Computed values

Mn4Ir3RhSi4 in Pm, -2.4% uniaxial strain along [010] / DFT (PBE) / net magnetic moment μ 1.16 μ_B/atom
BaAgCoF6 in No. 9 / DFT (r2SCAN) / net magnetic moment μ 0.44 μ_B/atom
MoVP2F2 in No. 187 / DFT-LDA / net magnetic moment μ 0.00 μ_B/atom
VSSe in No. 156 / DFT-LDA (remark: doubtful) / net magnetic moment μ 0.00 μ_B/atom
iron borate in No. 167, at the lattice parameters of ScBO3 / DFT (PBEsol) / net magnetic moment μ 0.99 μ_B/atom
Pb2TiNbO6 in P4/mmm / DFT (PBE) / net magnetic moment μ 0.01 μ_B/atom
ZnNi2O4 spinel, FM ordering / DFT (PBE) / net magnetic moment μ 0.29 μ_B/atom
Sr4MnTaO8 in No. 65 / DFT (r2SCAN) / net magnetic moment μ 0.00 μ_B/atom
FeCoNi2 in F-43m / DFT (PBEsol) / net magnetic moment μ 1.39 μ_B/atom
Ru3Ir2Co in No. 12, -1% biaxial strain parallel to (100) / DFT (PBEsol) (remark: doubtful) / net magnetic moment μ 0.02 μ_B/atom
CoRu2 in No. 225, at the lattice parameters of CoCu2 / optB88-vdW / net magnetic moment μ 0.42 μ_B/atom
Cu2VSiO5 in No. 4 / DFT (r2SCAN) / net magnetic moment μ 0.22 μ_B/atom
MnFePtCo9 in P3m1 / LDA (VWN) / net magnetic moment μ 1.62 μ_B/atom
Pt3Fe in No. 12 / DFT-LDA / net magnetic moment μ 0.95 μ_B/atom; vs experiment: Pt3Fe (disordered, Fm-3m): saturation moment per atom 1 μB (disordered by plastic deformation, 24.9 at.% Fe)
BaMnSb2 in I4/mmm, +1.5% uniaxial strain along [110], other dimensions held / hybrid DFT (HSE06) / net magnetic moment μ 0.00 μ_B/atom
ordered MnS0.5Te0.5 in No. 156 / DFT (PBE) (remark: not the ground state) / net magnetic moment μ 2.45 μ_B/atom